DFT (PBE) run on LaSbTe (P4/nmm), -1.6% biaxial strain in the (110) plane finished: strain perpendicular to the (110) plane = 0.602 %